DFT results

| compound | space group | case | theory | remark | effective mass of electrons [m₀] |
|---|---|---|---|---|---|
| Pb4SeTe3 | P-1 | - | r²SCAN | doubtful | 0.15 |
| Zn2HgS3 | Cmc21 | - | LDA | - | 0.10 |
| CsGaBiH | P3m1 | - | HSE06 | - | 0.03 |
| HfZr4Se10 | C2/m | sheet, 1 layer | r²SCAN+D3(BJ) | doubtful | 0.41 |
| SrLaAuSTe2 | Cmcm | - | r²SCAN | doubtful: two programs disagree under PBEsol | 0.43 |
| BaSeS | Cmcm | - | GLLB-SC | - | 0.93 |
| MgGaAlSeS2Te | P1 | - | r²SCAN | - | 0.29 |
| CdZn2Te3 | Imm2 | - | r²SCAN | - | 0.10 |
| SnPb3F12 | P4/mmm | - | vdW-DF | - | 0.48 |
| InSeO3F | P-1 | - | WC | - | 0.67 |
| CdGaAsS | R3m | - | r²SCAN | - | 0.07 |
| Ba2AuN | R-3m | - | HSE06 | doubtful | 0.27 |
| Hf2PtNiSi2 | R3m | - | LDA | doubtful | 1.38 |
| K2AgCoH6 | P-3m1 | - | HSE06 | - | 0.70 |
| LaLuGa2O6 | R32 | - | r²SCAN | - | 0.44 |
| Ga4Al6P2Sb3As5 | C2 | - | PBEsol | doubtful: it relaxed to a cell whose proportions differ from the given one's by over 8% | 0.11 |
| NaBa3SrTa3O12 | R-3m | - | r²SCAN+rVV10 | - | 0.83 |
| ScBiSb2S3Te3 | Pm | - | rev-vdW-DF2 | - | 0.44 |
| Cs3GaF6 | R-3 | - | LDA | - | 0.51 |
| Ge2Mg2Se2STe | Cm | - | PBEsol | doubtful | 0.22 |
| Bi2PoSe2 | R3m | sheet, 1-layer-thick film | HISS | - | 0.09 |
| In2ZrTiF10 | Cm | - | PBEsol | doubtful | 8.99 |
| Bi2YInO6 | Pc | - | r²SCAN | - | 1.25 |
| Mg2Pb2SnS5 | R3m | - | r²SCAN | - | 0.33 |
| BaGaAlTe4 | P4/nbm | - | LDA | - | 0.28 |
| YAgTeS | Cmm2 | - | BEEF-vdW | - | 0.30 |
| In5Ga3Te4Se4 | Cm | - | HSE06+D3(BJ) | - | 0.23 |
| Al2PAs | I-42d | - | MS-PBEl | doubtful | 0.32 |
| CaSb2O4 | C2/m | - | HSE06+D3(BJ) | - | 0.88 |
| Mg3HgTe3Se | R3m | - | PBEsol+D3 | - | 0.13 |
| AlBSb2 | I-42d | - | TASK | - | 0.27 |
| ZrS2 | R-3m | - | N12 | - | 0.62 |